| crystal | case | functional | remark | result |
|---|---|---|---|---|
| amorphous mixed oxide of indium, gallium and zinc in the atomic proportions 3:1:2 | nearest metal to an H on metal at interstitial H (charge -1) | r2SCAN | such values missed their lab check; a learned potential made the glass; some sites aren't minima in HSE06; some sites include a lasting rearrangement of the glass; most sites probably have a lower form | average magnitude of C_Q(⁶⁷Zn) over 13 such Zn sites 14.9 MHz; minimum magnitude of the ⁶⁷Zn quadrupolar coupling constant C_Q over 13 sites where that atom is Zn 9.7 MHz; max abs(C_Q) of ⁶⁷Zn over 13 sites where the atom is Zn 24.1 MHz; 1σ width of the distribution of zinc-67 quadrupolar coupling (C_Q) magnitudes over 13 Zn sites 4.8 MHz; size of the quadrupole coupling C_Q of ⁶⁷Zn, mean over the 6 sites where it's bonded to 3 O and 1 H 15.7 MHz; size of the quadrupole coupling C_Q of ⁶⁷Zn, mean over the 7 sites where it's bonded to 4 O and 1 H 14.3 MHz |
| amorphous mixed oxide of indium, gallium and zinc in the atomic proportions 1:1:4 | nearest metal to an H on metal at interstitial H (charge -1) | LAK on r2SCAN geometries | such values missed their lab check; a learned potential made the glass; some sites include a lasting rearrangement of the glass; most sites probably have a lower form | average magnitude of C_Q(⁶⁷Zn) over 17 such Zn sites 20.0 MHz; minimum magnitude of the ⁶⁷Zn quadrupolar coupling constant C_Q over 17 sites where that atom is Zn 5.9 MHz; max abs(C_Q) of ⁶⁷Zn over 17 sites where the atom is Zn 36.7 MHz; 1σ width of the distribution of zinc-67 quadrupolar coupling (C_Q) magnitudes over 17 Zn sites 8.2 MHz; size of the quadrupole coupling C_Q of ⁶⁷Zn, mean over the 14 sites where it's bonded to 3 O and 1 H 20.2 MHz; size of the quadrupole coupling C_Q of ⁶⁷Zn, mean over the 3 sites where it's bonded to 4 O and 1 H 19.0 MHz |
| amorphous InGaZnO4 of low density (5.24 g/cm³) | metal atom (of those within 4 Å) whose 1s level changes most at interstitial H (charge +1) | HSE06 on r2SCAN geometries | such values missed their lab check; a learned potential made the glass; some sites include a lasting rearrangement of the glass | average magnitude of C_Q(⁶⁷Zn) over 16 such Zn sites 32.7 MHz; minimum magnitude of the ⁶⁷Zn quadrupolar coupling constant C_Q over 16 sites where that atom is Zn 13.3 MHz; max abs(C_Q) of ⁶⁷Zn over 16 sites where the atom is Zn 51.3 MHz; 1σ width of the distribution of zinc-67 quadrupolar coupling (C_Q) magnitudes over 16 Zn sites 11.3 MHz; ⁶⁷Zn quadrupole coupling constant magnitude C_Q averaged over the 12 sites where the ⁶⁷Zn bonds to 4 O 27.3 MHz |
| amorphous mixed oxide of indium, gallium and zinc in the atomic proportions 2:1:2 | metal with a share of the trapped electrons at an O vacancy holding one H (charge -1; with two electrons trapped on metals) | HSE06 on r2SCAN geometries | such values missed their lab check; a learned potential made the glass; most sites may ionize in a larger cell; some sites include a lasting rearrangement of the glass; most sites are probably less stable than at charge +1 | average magnitude of C_Q(⁶⁷Zn) over 5 such Zn sites 26.0 MHz; minimum magnitude of the ⁶⁷Zn quadrupolar coupling constant C_Q over 5 sites where that atom is Zn 14.1 MHz; max abs(C_Q) of ⁶⁷Zn over 5 sites where the atom is Zn 36.2 MHz; 1σ width of the distribution of zinc-67 quadrupolar coupling (C_Q) magnitudes over 5 Zn sites 9.5 MHz |